{"formula": "bare TiN(100)", "case": "reaction Ru(chd)(CO)3 → Ru(chd)(CO)2* + CO* (Ru(chd)(CO)3 = tricarbonyl(1,3-cyclohexadiene)ruthenium) at a full inhibitor layer of aniline (bound by aniline → C6H6N* + ½ H2; 4.5 per nm²), less one molecule per cell,, 1.78 nm² cell, gas at 10 Pa", "xc": "transition-state theory on optB88-vdW//r2SCAN+rVV10", "remark": "not checked against measurements; a higher saddle may lie on the way; no saddle was found; the product can fall back, so it assumes a further step that takes 1 s; the products lie above the transition state; with estimated vibrations", "log10 of the net rate per site in s⁻¹ at 150 °C, ignoring competing reactions": -15.2, "log10 of the net rate per site in s⁻¹ at 250 °C, ignoring competing reactions": -15.2, "log10 of the net rate per site in s⁻¹ at 350 °C, ignoring competing reactions": -15.2}
{"formula": "amorphous HfO2 with a surface F density of 6.7 nm⁻²", "case": "reaction F* + Hf(NMe2)4 → NMe2* + HfF(NMe2)3 (Hf(NMe2)4 = tetrakis(dimethylamido)hafnium), supercell area 1.19 nm², p_gas = 10 Pa", "xc": "transition-state theory on HSE06-D3(BJ)//r2SCAN+rVV10", "remark": "r2SCAN+rVV10 missed its lab check on sticking probabilities; crowded by its periodic images; one patch of a glass that a learned potential made; the product can fall back, so it assumes a further step that takes 1 s; the slab has a lower form", "log10 of the net rate per site in s⁻¹ at 150 °C, ignoring competing reactions": -4.8, "log10 of the net rate per site in s⁻¹ at 250 °C, ignoring competing reactions": -2.0, "log10 of the net rate per site in s⁻¹ at 350 °C, ignoring competing reactions": 1.9, "log10 of the net rate per site in s⁻¹ at 450 °C, ignoring competing reactions": 3.9}
{"formula": "bare (111) face of copper", "case": "reaction HfCl4 → HfCl3* + Cl* at a full inhibitor layer of benzoic acid (bound by PhCOOH → C7H5O2* + ½ H2; 5.4 per nm²), supercell area 1.48 nm², p_gas = 10 Pa", "xc": "transition-state theory on r2SCAN+rVV10", "remark": "not checked against measurements; an inhibitor lifts off the surface, over an unknown barrier; from a constrained structure, not a true saddle; includes a rearrangement of the surface; the inhibitors move aside, over an unknown barrier; the top may be a constrained point on the way into the layer; with estimated vibrations", "log10 of the net rate per site in s⁻¹ at 150 °C, ignoring competing reactions": -24.9, "log10 of the net rate per site in s⁻¹ at 250 °C, ignoring competing reactions": -19.9, "log10 of the net rate per site in s⁻¹ at 350 °C, ignoring competing reactions": -16.5}
{"formula": "SiOCH, modeled as methylated amorphous SiO2 with 2.8 Si-CH3 and 1.4 OH per nm²", "case": "reaction Mo(PhEt)2 → Mo(PhEt)* + PhEt (Mo(PhEt)2 = bis(ethylbenzene)molybdenum), supercell area 1.45 nm², p_gas = 10 Pa", "xc": "transition-state theory on r2SCAN+rVV10", "remark": "this method missed its lab check on sticking probabilities; a higher saddle may lie on the way; a lower path may exist; an approximate top, which may be no true saddle; one patch of a glass that a learned potential made; the saddle covers only part of the step; the saddle may be that of another motion; the slab may have a lower form", "log10 of the net rate per site in s⁻¹ at 150 °C, ignoring competing reactions": -21.6, "log10 of the net rate per site in s⁻¹ at 250 °C, ignoring competing reactions": -16.8, "log10 of the net rate per site in s⁻¹ at 350 °C, ignoring competing reactions": -13.9, "log10 of the net rate per site in s⁻¹ at 450 °C, ignoring competing reactions": -12.0}
{"formula": "bare (0001) face of ruthenium", "case": "reaction Ru(acac)3 → Ru(acac)2* + acac* (Ru(acac)3 = tris(acetylacetonato)ruthenium), supercell area 1.57 nm², p_gas = 10 Pa", "xc": "transition-state theory on r2SCAN+rVV10", "remark": "this method missed its lab check on sticking probabilities; a higher saddle may lie on the way; crowded by its periodic images; the adsorbed molecule has a nearly broken bond; the product can fall back, so it assumes a further step that takes 1 s", "log10 of the net rate per site in s⁻¹ at 150 °C, ignoring competing reactions": -2.3, "log10 of the net rate per site in s⁻¹ at 250 °C, ignoring competing reactions": -1.8, "log10 of the net rate per site in s⁻¹ at 350 °C, ignoring competing reactions": -1.4, "log10 of the net rate per site in s⁻¹ at 450 °C, ignoring competing reactions": -1.1}
{"formula": "bare (110) face of tungsten", "case": "reaction Hf(MeCp)2Me(OMe) → C14H19HfO* + H* (by C-H scission; Hf(MeCp)2Me(OMe) = methoxo(methyl)bis(methylcyclopentadienyl)hafnium) at a full inhibitor layer of butanethiol (bound by BuSH → C4H9S* + ½ H2; 6.1 per nm²), supercell area 1.48 nm², p_gas = 10 Pa", "xc": "transition-state theory on rev-vdW-DF2//r2SCAN+rVV10", "remark": "not checked against measurements; from a constrained structure, not a true saddle; the final products' energy is unknown; with estimated vibrations", "log10 of the net rate per site in s⁻¹ at 150 °C, ignoring competing reactions": -89.8, "log10 of the net rate per site in s⁻¹ at 250 °C, ignoring competing reactions": -73.4, "log10 of the net rate per site in s⁻¹ at 350 °C, ignoring competing reactions": -62.3}
{"formula": "(2×1)-reconstructed Si(100) with each dimer capped by one NH2 and one H (NH2 groups all on the same side of the row)", "case": "reaction Ru(tmm)(CO)3 → Ru(tmm)(CO)2* + CO (Ru(tmm)(CO)3 = tricarbonyl(trimethylenemethane)ruthenium) at a full inhibitor layer of butanethiol (bound by BuSH + NH2* → C4H9S* + NH3; 3.4 per nm²), less one molecule per cell,, supercell area 1.18 nm², p_gas = 10 Pa", "xc": "transition-state theory on optB88-vdW//r2SCAN+rVV10", "remark": "not checked against measurements; an unconfirmed saddle; the separated products may be too high; with estimated vibrations", "log10 of the net rate per site in s⁻¹ at 150 °C, ignoring competing reactions": -12.2, "log10 of the net rate per site in s⁻¹ at 250 °C, ignoring competing reactions": -9.9, "log10 of the net rate per site in s⁻¹ at 350 °C, ignoring competing reactions": -8.2}